Calculated properties

1. V2RuSi2 (P4/mbm): SG4 density of states within about 0.4 eV of the Fermi level 0.940 states/eV per atom
2. Mg24B47C (No. 155): vdW-DF2 density of states within about 0.4 eV of the Fermi level 0.214 states/eV per atom
3. NbMo4PtAl2 (No. 6): r2SCAN meta-GGA density of states within about 0.4 eV of the Fermi level 0.610 states/eV per atom
4. Mg3CdZn4S8 (No. 8), Sb_{Mg} (site 2 of 3), 1 in 6: DFT (PBEsol) (remark: doubtful: the moment doesn't fit the electron count, so bands are partly filled on this k-mesh) net spin moment of the cell 0.778 μB, largest spin moment on one atom 0.223 μB
5. TlCu2TaS4 (Pm), Nb substituting for Ta, 1 in 4: DFT (PBEsol) (remark: doubtful: it relaxed to a cell whose proportions differ from the given one's by over 8%) theoretical widest gap near the Fermi level 1.558 eV, theoretical gap between filled and empty levels 1.558 eV
6. CdHg2STe2 (No. 8), Zn_{Cd}, 1 in 6: M06-SX theoretical widest gap near the Fermi level 0.896 eV, theoretical gap between filled and empty levels 0.896 eV
7. Pt2NiCu9 (No. 65), V_{Cu}⁰ (site 3 of 4), 24-atom cell: rMS-RPBEl density of states within about 0.4 eV of the Fermi level 0.654 states/eV per atom
8. AgZnGa, (11-20)-oriented slab, about 9 Å thick, with Au for the outermost Ag: BEEF-vdW (remark: doubtful) density of states within about 0.2 eV of the Fermi level 0.292 states/eV per atom
9. diyttrium carbide, (10-11)-oriented slab, about 9 Å thick, with Sc for the outermost Y: WC work function 2.74 eV
10. Sc6GeSe2S3 (010) (No. 12), 16.8 Å film: r2SCAN meta-GGA density of states within about 0.2 eV of the Fermi level 0.492 states/eV per atom
11. Ga8TeSe7 (No. 1), I_{Se} (site 3 of 7), 1 in 14: HSE06+D3(BJ) theoretical widest gap near the Fermi level 1.119 eV, theoretical gap between filled and empty levels 0.000 eV
12. Ti2Co3Cu3 (No. 69): r2SCAN meta-GGA density 8.215 g/cm³, mean distance to the nearest neighbour 2.472 Å, lattice constant a 6.714 Å, lattice constant b 7.259 Å, lattice constant c 7.684 Å, mean distance from Cu to its 12 nearest neighbours 2.555 Å
13. Ti2Mo5CrN8 (No. 156): PET-OMat-S (machine-learned potential) energy of formation -0.74 eV per atom
14. AuAlS2 (P2/c), (110) surface, 12.6 Å film: PET-OMAD-S (machine-learned potential) surface energy 0.63 J/m²
15. MgCdSeTe (11-20) (No. 160), 11.0 Å film: r2SCAN+D3(BJ)-ATM theoretical band gap 2.21 eV
16. Mg2CoZn3 (R-3m), neutral Mg vacancy, 24-atom cell, from the pure elements: PET-OMat-S (machine-learned potential) defect formation energy 1.57 eV
17. MnAu5In (No. 123): r2SCAN meta-GGA density of states within about 0.4 eV of the Fermi level 0.377 states/eV per atom, spin polarisation near the Fermi level -15.71 %, largest spin moment on one atom 4.467 μB
18. Ta5CN4 (No. 187), P_{N} (site 2 of 2), 1 in 16: DFT (PBEsol) density of states within about 0.4 eV of the Fermi level 0.308 states/eV per atom
19. Zr3Se (No. 82): DFT-LDA (remark: doubtful: it includes the strain energy of another functional's geometry) energy of formation -0.77 eV per atom
20. TiCoAs (010) (No. 62), 3.7 Å film: r2SCAN meta-GGA work function 4.41 eV
21. LaRuGe (100) (No. 129), 17.2 Å film: r2SCAN+SOC density of states within about 0.2 eV of the Fermi level 0.739 states/eV per atom
22. CaMg8Al4 (No. 12), Mg_{i}⁰, 26-atom cell, from the pure elements: SevenNet-l3i5 (machine-learned potential) defect formation energy 1.63 eV
23. Ru3Pt4NiAl4 (No. 8), Pt_{Al}⁰ (next to 4 Pt and 3 Ru), 36-atom cell: DFT (PBEsol) density of states within about 0.4 eV of the Fermi level 0.726 states/eV per atom
24. SrCa3Ge2 (No. 26): DFT (PBEsol) lowest optical phonon at the zone centre (negative if imaginary) 72.74 cm⁻¹
25. Ti3Pd3Ge2Si (10-10) (No. 189), 22.6 Å film: HSE06 hybrid DFT density of states within about 0.2 eV of the Fermi level 0.317 states/eV per atom
26. GaAl2AsSb2 (100) (No. 119), 10.6 Å film: r2SCAN+D3(BJ)-ATM ionization potential 4.95 eV
27. FeCoPd2AsP (No. 24): OFR2 (remark: doubtful: it includes the strain energy of another functional's geometry) energy of formation -0.40 eV per atom
28. ZnIn2S2Se2 (No. 1), Cu_{Zn}, 1 in 5: HSE06 hybrid DFT theoretical widest gap near the Fermi level 1.191 eV, theoretical gap between filled and empty levels 0.758 eV, net spin moment of the cell 1 μB, largest spin moment on one atom 0.378 μB
29. HfZr2Ag (No. 123): DFT (PBEsol) volume 20.6 Å³ per atom
30. VCr2 (001) (No. 139), 12.9 Å film: DFT (PBEsol) surface energy 3.85 J/m²
31. CaFeIrP2 (100) (No. 119), 5.8 Å film: r2SCAN meta-GGA density of states within about 0.2 eV of the Fermi level 0.575 states/eV per atom
32. calcium thiosilicate (010) (No. 70), 11.9 Å film: DFT (PBEsol) theoretical band gap 2.67 eV